{"formula": "LiC", "sg": "Immm", "case": "(100) in-plane biaxial strain of -2.25%", "xc": "PBE", "longest Li bond length in the first coordination shell [angstrom]": 2.526, "ε_⊥ (normal to the (100) plane) [%]": 0.757}